Simulation summary

strontium hexafluorozirconate in Cmme, Ta atom occupying a Zr lattice site (Ta_Zr)
functional: r2SCAN with HSE06 band edges
E_ZPL (hole capture, initial charge 0): 6.69 eV
lattice relaxation energy for hole capture by the 0 charge state: 1.52 eV
average phonon energy for hole capture in charge state 0: 64 meV
S (Huang–Rhys, lower bound) for h⁺ capture at q = 0: 23.6
crossing-point barrier for nonradiative multiphonon hole capture by the center in charge state 0: 4.41 eV
luminescence peak if a centre of charge 0 captures a hole radiatively: 5.17 eV

Mg3CdTe4 in P-4m2, Cd vacancy
functional: r2SCAN+rVV10 with HSE06 band edges
remark: further charges may be stable
ZPL energy for electron capture by the -1 charge state: 1.32 eV
lattice relaxation energy for electron capture by the -1 charge state: 0.42 eV
average phonon energy for electron capture in charge state -1: 20 meV
lower limit of the Huang-Rhys parameter for electron capture at q = -1: 20.3
classical barrier for nonradiative electron capture in the -1 charge state: 0.50 eV
emission maximum assuming radiative electron capture by a center of charge -1: 0.91 eV

Sr2MgBiSb in Cmc21, Fe on Mg's site
functional: r2SCAN+rVV10 with HSE06 band edges
ZPL energy for electron capture by the +1 charge state: 0.93 eV
lattice relaxation energy for electron capture by the +1 charge state: 0.23 eV
average phonon energy for electron capture in charge state +1: 16 meV
lower limit of the Huang-Rhys parameter for electron capture at q = +1: 14.7
classical barrier for nonradiative electron capture in the +1 charge state: 0.52 eV
emission maximum assuming radiative electron capture by a center of charge +1: 0.70 eV

ZnZrNb2O8 in P2, Nb on Zr's site
functional: r2SCAN with HSE06 band edges
E_ZPL (hole capture, initial charge 0): 3.79 eV
lattice relaxation energy for hole capture by the 0 charge state: 0.61 eV
average phonon energy for hole capture in charge state 0: 87 meV
S (Huang–Rhys, lower bound) for h⁺ capture at q = 0: 7.0
crossing-point barrier for nonradiative multiphonon hole capture by the center in charge state 0: 4.16 eV
luminescence peak if a centre of charge 0 captures a hole radiatively: 3.18 eV

magnesium chromate in Cmcm, Cr-on-Mg antisite defect (Cr_Mg)
functional: r2SCAN with HSE06 band edges
E_ZPL (hole capture, initial charge 0): 2.92 eV
lattice relaxation energy for hole capture by the 0 charge state: 0.32 eV
luminescence peak if a centre of charge 0 captures a hole radiatively: 2.60 eV
luminescence band width at 300 K for capture of a hole by the defect with charge 0: 0.30 eV

TiSn7O16 (titanium tin oxide) in #71, Nd substituting for Sn, lattice site 4i, frac. coords [0, 0, 0.25]
functional: r2SCAN with HSE06 band edges
remark: further charges may be stable
ZPL energy for electron capture by the 0 charge state: 2.62 eV
lattice relaxation energy for electron capture by the 0 charge state: 0.99 eV
average phonon energy for electron capture in charge state 0: 52 meV
lower limit of the Huang-Rhys parameter for electron capture at q = 0: 19.2
classical barrier for nonradiative electron capture in the 0 charge state: 0.67 eV
emission maximum assuming radiative electron capture by a center of charge 0: 1.63 eV

BaSrCu2Se2F2 in P4mm, N atom occupying a Se lattice site (N_Se), on the 1a site, fractional coordinates 0, 0, 0.5
functional: r2SCAN with HSE06 band edges
ZPL energy for electron capture by the 0 charge state: 1.46 eV
lattice relaxation energy for electron capture by the 0 charge state: 0.55 eV
average phonon energy for electron capture in charge state 0: 17 meV
lower limit of the Huang-Rhys parameter for electron capture at q = 0: 31.6
classical barrier for nonradiative electron capture in the 0 charge state: 0.37 eV
emission maximum assuming radiative electron capture by a center of charge 0: 0.91 eV

aluminum vanadate in I-4, N atom occupying an O lattice site (N_O)
functional: r2SCAN with HSE06 band edges
E_ZPL (hole capture, initial charge -1): 2.95 eV
lattice relaxation energy for hole capture by the -1 charge state: 0.98 eV
average phonon energy for hole capture in charge state -1: 93 meV
S (Huang–Rhys, lower bound) for h⁺ capture at q = -1: 10.5
crossing-point barrier for nonradiative multiphonon hole capture by the center in charge state -1: 0.99 eV
luminescence peak if a centre of charge -1 captures a hole radiatively: 1.97 eV